Computed values

Task: estimate the r²SCAN result for YTa2Ru3 (No. 164).
Answer: bulk elastic modulus 188 GPa

Task: estimate the r²SCAN result for the (001) surface of NaIrIn5 (P4/mmm).
Answer: surface energy 0.53 J m-2